DFT results

We ran r²SCAN on NbMoMnB₂ (space group P4/mbm) and found that its magnetic moment is 0.50 μ_B/atom.
When La₂Pd₃Pb₅ (space group Cmc2₁) is calculated with r²SCAN, the magnetic moment is 0.00 μ_B/atom.
When Sb₂SiS₆ (space group Fdd2) is calculated with r2SCAN+rVV10, the magnetic moment is 0.00 μ_B/atom.
When BiW₂O₇ (space group P-1) is calculated with r2SCAN+U, the magnetic moment is 0.00 μ_B/atom.
When SrRu2Si (space group Cmcm) is calculated with r²SCAN, the magnetic moment is 0.00 μ_B/atom.
We ran r2SCAN+rVV10 on Zn₂SnO₃(CO₃) (space group C2/m) and found that its magnetic moment is 0.00 μ_B/atom.
We ran r2SCAN+U on Cu2O (space group Pn-3m) and found that its magnetic moment is 0.00 μ_B/atom.
We ran r2SCAN+rVV10 on Pd₅Te₃ (space group C2) and found that its magnetic moment is 0.00 μ_B/atom.
When ThNI (space group Pnma) is calculated with vdW-DF-cx, the magnetic moment is 0.00 μ_B/atom.
When chromia (space group P321) is calculated with r2SCAN+U, the magnetic moment is 0.00 μ_B/atom.
When RuIrTaSe₆ (space group Cm) is calculated with r2SCAN+rVV10, the magnetic moment is 0.00 μ_B/atom.
We ran r²SCAN on Ga2RuO5 (space group P2/m) and found that its magnetic moment is 0.00 μ_B/atom.
We ran r2SCAN+U on Cr₂VO₅ (space group C2/c) and found that its magnetic moment is 0.00 μ_B/atom.
When CuS2 (space group Pnma) is calculated with r2SCAN+rVV10, the magnetic moment is 0.00 μ_B/atom.
When WRh₃As₅ (space group P2₁/m) is calculated with r2SCAN+rVV10, the magnetic moment is 0.00 μ_B/atom.
We ran r2SCAN+rVV10 on MoAuGeP₃ (space group R3m) and found that its magnetic moment is 0.00 μ_B/atom.
We ran r2SCAN+U on VBrF2 (space group I41/amd) and found that its magnetic moment is 0.50 μ_B/atom.
We ran r²SCAN on Ca₃IrO₅ (space group C2/c) and found that its magnetic moment is 0.00 μ_B/atom.
When ZnSiO3 (space group R-3) is calculated with r²SCAN, the magnetic moment is 0.00 μ_B/atom.
When SrZnTe₂ (space group I4/mcm) is calculated with r²SCAN, the magnetic moment is 0.00 μ_B/atom.
When HoCCl6 (space group P-1) is calculated with r2SCAN+rVV10 (remark: 4f moments left out), the magnetic moment is 0.00 μ_B/atom.
We ran PBEsol on Fe₃As (space group P6₃/mmc) and found that its magnetic moment is 1.48 μ_B/atom.
We ran r²SCAN on Ga₂TiO₂ (space group Pmma) and found that its magnetic moment is 0.00 μ_B/atom.
We ran r²SCAN on Mn₄NiSi₅ (space group P2₁2₁2₁) and found that its magnetic moment is 0.00 μ_B/atom.